DFT results

Q: What does r²SCAN give for Al₂NiRh [Cmmm]?
A: The atomic volume is 12.6 Å3/atom.